Simulation summary

## tin (Sn), thin film exposing the (110) face, about 10 Å thick, with In for the outermost Sn
PBE results
nearest-neighbor distance averaged over all atoms: 3.086 angstrom
vertical distance between the top and bottom atoms: 8.498 angstrom
nearest-neighbour separation between a substitutional atom and the host film: 3.095 angstrom